[DFT (r2SCAN)] 2H-molybdenum disulphide [P6₃/mmc, no. 194], substitutional P impurity at the S site complexed with a substitutional F impurity at the S site, 2H stacking, cell parameters taken from experiment, defect charge 0 (remark: such values missed their lab check, which had only other elements): initial-state Mo 3d binding-energy shift from the perfect crystal (one atom 1.7 Å from the defect's centre) = -0.01 eV, initial-state S 2p binding-energy shift from the perfect crystal (mean over 2 atoms 2.7 Å from the defect's centre) = 0.01 eV, initial-state Mo 3d binding-energy shift from the perfect crystal (one atom 2.8 Å from the defect's centre, the lower in value of 2 sorts there) = -0.29 eV, initial-state Mo 3d binding-energy shift from the perfect crystal (one atom 2.8 Å from the defect's centre, the higher in value of 2 sorts there) = 0.33 eV, initial-state S 2p binding-energy shift from the perfect crystal (mean over 2 atoms 3.4 Å from the defect's centre) = 0.00 eV, initial-state Mo 3d binding-energy shift from the perfect crystal (one atom 3.6 Å from the defect's centre, the lower in value of 2 sorts there) = -0.30 eV